First-principles data

V(O)–Al(Ga) in InGaZnO4 (P2/m, no. 10) (Ga and Zn ordered in rows, charge +2, on the O site with 1 Ga at 1.94 Å and 3 In at 2.21 to 2.23 Å, atom: O with 1 Al at 1.73 Å and 2 Zn at 1.99 Å, 1.7 Å from the defect) was studied in PBEsol ΔSCF on r2SCAN geometries (remark: such values missed their lab check), where its O 1s binding energy shift with respect to the corresponding site in the pristine bulk equals 0.34 eV and its O 1s BE shift referenced to the mean over O sites in the pristine host equals 0.43 eV. Within PBEsol ΔSCF on HSE06 geometries, an O atom (bonded to 3 Al at 1.76 to 1.92 Å; 2.5 Å from the defect's centre; 3.7 Å into the amorphous Al2O3 from the interface) at interstitial H (charge -1; 5.4 Å into the amorphous Al2O3 from the interface) in a stack of Al2O3 on SiO2 (both amorphous) (remark: atoms' shifts narrowly missed their lab check; one small model of the interface; includes a wider rearrangement of the stack; atoms move off their sites) is found to have an O 1s core-electron binding energy shift (ΔCEBE), zeroed at the interior average of the amorphous Al2O3 film without the defect of -0.79 eV, a ΔE_init(O 1s) relative to the mean binding energy inside defect-free a-Al2O3 of -0.71 eV and a screening contribution to the O 1s binding-energy shift with respect to the average inside the a-Al2O3 without the defect of -0.08 eV.